HSE06 ΔSCF predicts that a Si atom (bonded to 4 N at 1.74 to 1.91 Å; 4.0 Å from the defect's centre; 2.2 Å into the amorphous Si3N4 from the interface at the Ga face (0001) of GaN) at a Ga dangling bond (backed by three N) (charge +1; 1.1 Å into the GaN from the interface at the Ga face (0001) of GaN) in a stack of Si3N4 on the polar planes of GaN (remark: atoms' shifts narrowly missed their lab check; one small model of the interface; the frozen core made Si's shifts 12% too large in test molecules) has a core-level Si 2p binding-energy shift (relative to the mean line inside the amorphous Si3N4 without the defect) of 0.95 eV. PBEsol ΔSCF on r2SCAN geometries gives a substitutional C impurity (CSi) in diamond cubic Si (charge 0, atom: Si with 1 C at 2.02 Å and 3 Si at 2.40 Å, 2.0 Å from the defect) (remark: such values missed their lab check; one k-point can split like atoms by about 0.3 eV; the frozen core may make Si's shifts 10 to 20% too large; r2SCAN's shift here is over 100% off that measured for like bonds) a core-level Si 2p binding-energy shift (relative to the perfect crystal) of 0.60 eV. r2SCAN ΔSCF gives the Cl–Si complex (ClO–SiAl) in alpha-Al2O3 (charge 0, atom: Si with 3 O at 1.71 to 1.74 Å, part of the defect) (remark: such values missed their lab check; the frozen core may make Si's shifts 10 to 20% too large) a core-level Si 2p binding-energy shift (relative to Si on Al's site at charge +1) of -3.14 eV, an initial-state part of the Si 2p shift (relative to Si on Al's site at charge +1) of -3.06 eV and a final-state (screening) part of the Si 2p shift (relative to Si on Al's site at charge +1) of -0.08 eV. r2SCAN ΔSCF on HSE06 geometries gives a Si atom (bonded to 1 F at 1.61 Å and 3 Si at 2.31 to 2.37 Å; bonded to the added F; 0.9 Å into the Si from the interface) at a Si dangling bond (backed by three Si, a centre of the Pb family) with added F (charge 0; 0.5 Å into the Si from the interface) in a stack of SiO2 on Si(001) (model 3) (remark: atoms' shifts narrowly missed their lab check; one small model of the interface; the frozen core made Si's shifts 12% too large in test molecules) a core-level Si 2p binding-energy shift (relative to the mean line inside the Si without the defect) of 0.99 eV. r2SCAN ΔSCF on HSE06 geometries predicts that a Si atom (bonded to 1 H at 1.49 Å and 3 Si at 2.28 to 2.33 Å; bonded to the added H; 1.0 Å into the Si0.75Ge0.25 from the interface) at interstitial H (charge -1; at the interface) in a stack of SiO2 on Si0.75Ge0.25(110) strained to Si (remark: atoms' shifts narrowly missed their lab check; one small model of the interface; the frozen core made Si's shifts 12% too large in test molecules) has a core-level Si 2p binding-energy shift (relative to the same atom without the defect) of -1.59 eV. HSE06 ΔSCF gives a Si atom (bonded to 4 O at 1.58 to 1.89 Å; 3.2 Å from the defect's centre; 2.3 Å into the amorphous SiO2 from the interface at the C face (000-1) of 4H-SiC) at an O vacancy (charge +2; 3.8 Å into the amorphous SiO2 from the interface at the C face (000-1) of 4H-SiC) in a stack of SiO2 on the polar faces of 4H-SiC (remark: atoms' shifts narrowly missed their lab check; one small model of the interface; atoms move off their sites; the frozen core made Si's shifts 12% too large in test molecules; includes this model's interface dipole) a core-level Si 2p binding-energy shift (relative to the mean line inside the 4H-SiC without the defect) of 4.29 eV. r2SCAN ΔSCF on HSE06 geometries predicts that a Si atom (bonded to 4 O at 1.59 to 1.77 Å; 1.7 Å from the defect's centre; 3.4 Å into the amorphous Si4O5N2 from the interface) at an N vacancy (charge +1; 3.7 Å into the amorphous Si4O5N2 from the interface) in a stack of Si4O5N2 on Si(001) (remark: atoms' shifts narrowly missed their lab check; one small model of the interface; atoms move off their sites; the frozen core made Si's shifts 12% too large in test molecules) has a core-level Si 2p binding-energy shift (relative to the same atom without the defect) of 1.71 eV. r2SCAN ΔSCF on HSE06 geometries gives a Si atom (bonded to 4 O at 1.58 to 1.81 Å; 2.8 Å from the defect's centre; 0.4 Å into the amorphous SiO2 from the interface) at an O vacancy (charge +2; 1.7 Å into the amorphous SiO2 from the interface) in a stack of amorphous Al2O3 on amorphous SiO2 (remark: atoms' shifts narrowly missed their lab check; one small model of the interface; atoms move off their sites; not converged with the cell's size; the frozen core made Si's shifts 12% too large in test molecules) a core-level Si 2p binding-energy shift (relative to the mean line inside the amorphous SiO2 without the defect) of 1.06 eV.